MACE-MPA-0 (machine-learned potential) run on (010)-oriented monoclinic wolframite-type CuWO4 surface (P2/c, monoclinic), film 16.6 angstroms in thickness (remark: not the ground state) finished: surface energy σ = 0.8 J/m²
PBEsol run on MgYCu4 (F-43m, cubic) finished: atomic volume = 15 Å³/atom
MS1 run on PdCuAg3Au3 (C2, monoclinic) (remark: doubtful: it includes the strain energy of another functional's geometry) finished: alloy formation enthalpy from the I4/mmm parent compounds PdCuAu6 and PdCuAg6 = -38.63 meV/atom
r2SCAN+SOC run on LaRuSi2 (P21/m), (010) surface, 6.1 Å film finished: work function = 3.7 eV
PBEsol run on BaMgAsF (P4/nmm), (100) surface, 10.9 Å film finished: surface energy σ = 0.8 J/m²
HSE06 run on (010)-oriented CrZrTaC3 surface (Imm2, orthorhombic), film 4.5 angstroms in thickness finished: calculated band-gap energy = 0.0 eV
PET-OMat-S (machine-learned potential) run on Au2Sb (P6_3/mmc, hexagonal) finished: atomic volume = 22 Å³/atom
SevenNet-0 (machine-learned potential) run on orthorhombic Sb2S3, silicon atom occupying an antimony lattice site (Si(Sb)) (3-fold site), substitution level 1/16 (remark: doubtful: it includes the strain energy of another functional's geometry) finished: ΔE_sub = 0.1 eV